Simulation summary

Q: What does HSE06 give for a Si dangling bond (backed by two Si and one Ge) near the interface of HfO2/SiO2 on Si0.5Ge0.5(001) strained to Si (0.6 Å into the Si0.5Ge0.5 from interface 4, the lower (001) face of Si0.5Ge0.5 against SiO2, total charge +1, reaction: Si-H + H on an anion → bare Si + H2) (remark: one path at one site in one model; this method missed its lab check)?
A: The energy of the transition state relative to the neutral dangling bond alone, H2 in the gas and a hole at the valence edge of Si0.5Ge0.5 is 0.95 eV and the energy of the final state relative to the neutral dangling bond alone, H2 in the gas and a hole at the valence edge of Si0.5Ge0.5 is 0.60 eV.